compound, symmetry, system, method, remark, result
ScGa3Al3N7, No. 8, "S_N (site 3 of 7), substitution level 1/21", r2SCAN+D3(BJ), -, total magnetic moment per cell 1 μ_B; maximum local spin moment 0.089 μ_B
RhPtNiAl3, P4mm, -, DFT-PBEsol, -, D(E) averaged from about 0.4 eV below to about 0.4 eV above E_F 0.393 states/eV per atom
SrTiF6, No. 225, "(001) surface plane, d_slab = 12.8 Å", DFT-HSE06, -, ionization potential (IP) 10.52 eV
Sc2Ga3Al3N8, Pm, "neutral N vacancy (next to 1 Al and 3 Sc), 32-atom cell", DFT-HSE06, -, calculated gap between the highest occupied and lowest unoccupied levels 1.006 eV; total magnetic moment per cell 1 μ_B; maximum local spin moment 0.175 μ_B
Ba2As, No. 225, "neutral V_As, 24-atom supercell, As-rich conditions", DFT (LDA), -, defect formation enthalpy ΔH_f 3.62 eV
Mn2Pt3Ni5, No. 123, -, DFT (LDA), -, D(E) averaged from about 0.4 eV below to about 0.4 eV above E_F 1.499 states/eV per atom; DOS spin polarization near E_F -3.87 %; maximum local spin moment 2.873 μ_B
Ba2Zr6O13, No. 12, -, DFT-r2SCAN, -, a 15.78 angstrom; b lattice parameter 4.175 angstrom; c lattice constant 9.804 angstrom
FePt2Au, R-3m, "(11-20) surface, 6.9 Å film", HSE12s, -, E_vac − E_F 4.69 eV
Y6GaSn2, No. 189, "neutral V_Sn, simulation box of 27 atoms", DFT-r2SCAN, -, mean outward displacement of first-shell atoms from the defect site 0.047 angstrom; maximum host-atom displacement Δr_max 0.184 angstrom
Hf3Ti2Ge3, No. 193, "Si_Ge, substitution level 1/12", DFT-HSE06, -, D(E) averaged from about 0.4 eV below to about 0.4 eV above E_F 0.378 states/eV per atom
TiRuO3, P21/m, -, DFT-r2SCAN, -, volume per atom 11.6 Å³/atom
Ca2Al2O5, Ima2, "Se substituting for O (site 3 of 3), 1 in 20", DFT-r2SCAN, -, ΔE_sub 4.74 eV
ScPdGa5, No. 123, "neutral V_Pd, simulation box of 28 atoms", DFT-r2SCAN, -, mean outward displacement of first-shell atoms from the defect site -0.193 angstrom; maximum host-atom displacement Δr_max 0.193 angstrom
Cd2HgSSe2, No. 156, "(11-20) surface plane, d_slab = 10.6 Å", HISS, -, calculated bandgap 2.08 eV
MnGaAlO4, No. 63, "neutral V_Al, simulation box of 28 atoms", TM, not the ground state, total magnetic moment per cell 17 μ_B; maximum local spin moment 3.991 μ_B
Pb4Sn2S3Se3, No. 25, -, DFT-r2SCAN, -, a 4.253 angstrom; b lattice parameter 6.025 angstrom; c lattice constant 12.83 angstrom